First-principles data

formula, symmetry, functional, shear modulus (Hill average) [GPa], Young's modulus (Hill average) [GPa], Poisson's ratio (Hill average), longitudinal speed of sound in a polycrystal [km/s], transverse speed of sound in a polycrystal [km/s], elastic Debye temperature [K]
Y₂Co₂CAl₂, "C2/m, monoclinic", PET-OMat-S (machine-learned potential), 48.66, 124.9, 0.283, 5.605, 3.083, 399.8